crystal & symmetry & system & method & result & measured \\
\hline
2H-CuInO2 & P63/mmc & (11-20) surface, 5.0 Å film & MACE-MPA-0+D3(BJ) (machine-learned potential) & surface energy γ 1.15 J/m^2 & - \\
CuZnO2 & P3m1 & (11-20) surface, 6.4 Å film & PBEsol & surface energy γ 0.89 J/m^2 & - \\
InGaSe2 & P63mc & - & optB88-vdW & electron band mass 0.07 m_e & - \\
SiC (10$\bar{1}$0) surface & P6$_3$/mmc, no. 194 & 12.4 Å film & PBE & work function Φ 5.94 eV & SiC (phase not stated): work function = 3.5 eV (apparent (Richardson) work function, thermionic emission) \\